{"compound": "Mg4NiPtIn2", "space_group": "P-6m2", "method": "r2SCAN", "average atomic basin volume of magnesium from Bader analysis [Å^3]": 7.1, "average atomic basin volume of nickel from Bader analysis [Å^3]": 31.1, "average atomic basin volume of platinum from Bader analysis [Å^3]": 39.0, "average atomic basin volume of indium from Bader analysis [Å^3]": 26.9}